Calculated properties

r²SCAN predicts that SnSi4CGe4 [Cm, no. 8] (+1.6% (001) biaxial strain) has a volume per atom of 20.3 Å^3/atom.